We ran LAK on r2SCAN geometries on 1.3×10²¹ cm⁻³ Pb-doped SiC (polytype 4H, P63mc, C-site dopant fraction 2.78%) (periodically repeated neutral dopants, h site coordinated by 4 Si, r2SCAN lattice constants of the pristine host, site symmetry 3m, no SOC) (remark: not checked against measurements; another form is close in energy, and other methods may prefer it) and found that its calculated mean energy of the third-lowest impurity band in the gap (above the valence band edge) is 1.56 eV, its calculated bottom of the third-lowest impurity band in the gap (above the valence band edge) is 1.18 eV, its calculated top of the third-lowest impurity band in the gap (above the valence band edge) is 1.85 eV, its filling of the third-lowest impurity band in the gap is 100 %, its share on Pb of the third-lowest impurity band in the gap is 32 % and its share on Pb's neighbors of the third-lowest impurity band in the gap is 22 %.